Calculated properties

Calculations on the reaction O-H* + VCl4 → O-VCl3* + HCl (first ligand exchange) on alpha-cristobalite SiO2 (101) surface, single silanol coverage 4.9 /nm² (periodic surface cell, 1.63 nm²) with transition-state theory on HSE06-D3(BJ)//r2SCAN+rVV10 with a ωB97M-V cluster correction (remark: r2SCAN+rVV10 missed its lab check on barriers) yield a log10 of the surface reaction rate constant in s⁻¹, starting from the adsorbed state, at 300 °C of 6.9 and a log10 of the surface reaction rate constant in s⁻¹, starting from the adsorbed state, at 400 °C of 7.7.
With RPBE//rev-vdW-DF2, we obtain for the reaction SiH3N(CH3)2* → SiH2N(CH3)2* + H* on Si-terminated tetragonal WSi2(112) precovered with 6.4 Br per nm² (1.24 nm² cell) (remark: the surface itself rearranges; the layer has a lower arrangement that the search missed; the layer rearranges into a higher form than its reference, and a lower one may exist; DFT didn't follow the whole path; the reactant is unbound in this method, so this means little) an activation energy from the adsorbed reactant of 2.35 eV.